Calculations on Fe(Ti) in anatase (TiO2) (charge +2, spin 2, about Cs symmetry, nucleus: Ti with 6 O at 1.89 to 2.03 Å, 3.02 Å from the atom with the most spin) with PBEsol on HSE06 geometries (remark: not checked against measurements; a lower, rearranged state exists; the sign means little, as η is near 1) yield a ⁴⁷Ti quadrupolar coupling constant of -7.53 MHz.

Calculations on interstitial Ti in beta-Si3N4 [P63/m] (charge +2, spin 1, about S6 symmetry, nucleus: Ti with 6 N at 2.39 Å, part of the defect and with the most spin) with r2SCAN on HSE06 geometries (remark: not checked against measurements) yield a ⁴⁷Ti quadrupolar coupling constant of 49.1 MHz.

With DD-PBE0 on HSE06 geometries, we obtain for Ti(Si) in 4H-SiC (4H polytype, charge -1, spin 1/2, on the quasi-cubic site of Si, about C1 symmetry, nucleus: Ti with 4 C at 2.02 to 2.12 Å, part of the defect and with the most spin) (remark: not checked against measurements; not fully relaxed; sensitive to the k-mesh) a ⁴⁷Ti quadrupolar coupling constant of 27.6 MHz.

With r2SCAN on HSE06 geometries, we obtain for Ti(Hf) in monoclinic HfO2 [P21/c] (charge -1, spin 1/2, about C1 symmetry, nucleus: Ti with 7 O at 2.03 to 2.32 Å, part of the defect and with the most spin) (remark: not checked against measurements) a ⁴⁷Ti quadrupolar coupling constant of 59.9 MHz.

With r2SCAN on HSE06 geometries, we obtain for Cu(Ti) in tetragonal SrTiO3 [I4/mcm] (charge -1, spin 1, about C1 symmetry, nucleus: Ti with 6 O at 1.91 to 2.01 Å, 3.9 Å from the atom with the most spin, mean of 3 alike) (remark: not checked against measurements; some of the distortion may be the host's own) a ⁴⁷Ti quadrupolar coupling constant of -4.71 MHz.

Calculations on Ti(Sn) in rutile SnO2 [P42/mnm] (charge +1, spin 1/2, about C2v symmetry, nucleus: Ti with 6 O at 1.85 to 2.21 Å, part of the defect, 2.21 Å from the atom with the most spin) with PBEsol on HSE06 geometries (remark: not checked against measurements) yield a ⁴⁷Ti quadrupolar coupling constant of -16.9 MHz.

Calculations on Ti(i) in Si (charge +2, spin 1, about C3v symmetry, nucleus: Ti with 10 Si at 2.48 to 2.81 Å, part of the defect and with the most spin) with DD-PBE0 on HSE06 geometries (remark: not checked against measurements; rough, as it's sensitive to the k-mesh) yield a ⁴⁷Ti quadrupolar coupling constant of 12.5 MHz.

Calculations on a nearest-neighbor Ti(In)–Va(In) pair in bixbyite In2O3 [Ia-3] (charge -1, spin 1/2, on the In site with 6 O at a mean 2.18 Å and the In site with 6 O at a mean 2.19 Å, about C1 symmetry, nucleus: Ti with 6 O at 1.82 to 2.22 Å, part of the defect, 5.28 Å from the atom with the most spin) with PBEsol on HSE06 geometries (remark: not checked against measurements; this charge is never the stable one) yield a ⁴⁷Ti quadrupolar coupling constant of -31.3 MHz.

Calculations on a nearest-neighbor Ti(Ga)–Va(Ga) pair in β-Ga2O3 [C2/m] (charge 0, spin 1, on the Ga site with 4 O at a mean 1.84 Å and the Ga site with 4 O at a mean 1.84 Å, about C2h symmetry, nucleus: Ti with 6 O at 1.96 to 1.97 Å, part of the defect, 3.71 Å from the atom with the most spin) with r2SCAN on HSE06 geometries (remark: not checked against measurements; the sign means little, as η is near 1) yield a ⁴⁷Ti quadrupolar coupling constant of -19.6 MHz.

With r2SCAN on HSE06 geometries, we obtain for Ti(Zr) in m-ZrO2 (charge +1, spin 1/2, about C1 symmetry, nucleus: Ti with 7 O at 1.86 to 2.29 Å, part of the defect, 2.07 Å from the atom with the most spin) (remark: not checked against measurements; a lower, rearranged state exists) a ⁴⁷Ti quadrupolar coupling constant of 16.2 MHz.

Calculations on Ti(Hf) in ordered Hf0.5Zr0.5O2 [Pc] (polar orthorhombic phase, Hf and Zr in alternate (001) planes, charge -2, spin 1, about C1 symmetry, nucleus: Ti with 7 O at 2.15 to 2.41 Å, part of the defect and with the most spin) with PBEsol on HSE06 geometries (remark: not checked against measurements) yield a ⁴⁷Ti quadrupolar coupling constant of -23.6 MHz.